DFT results

## Ga3AuSr3Ge2 [P-62m, no. 189]
r²SCAN results
D(E_F) with spin-orbit interaction: 0.21 per eV per atom

## ScRh3Sb2 [C2/m]
r²SCAN results
n(Sc 3d) per atom summed over filled states: 1.8
barycentre of the filled part of the Sc 3d band referenced to the Fermi energy: -2.41 eV
n(Rh 4d) per atom summed over filled states: 8.5
barycentre of the filled part of the Rh 4d band referenced to the Fermi energy: -2.71 eV
n(Sb 5s) per atom summed over filled states: 1.5
barycentre of the filled part of the Sb 5s band referenced to the Fermi energy: -10.65 eV

## Cr4GeTe8 [F-43m, no. 216]
r2SCAN+rVV10 results
elastic shear modulus: 16.4 GPa
Young modulus: 43.4 GPa
Poisson's ratio ν: 0.32
crystallographic density D_x: 6.01 g/cm^3
bulk modulus: 41.3 GPa
universal anisotropy index A^U: 0.10

## InTl2KF6 [I4/m, no. 87]
r²SCAN results
basal-plane hole effective mass: 3.7 mₑ
hole mass parallel to the c-axis: 1.8 mₑ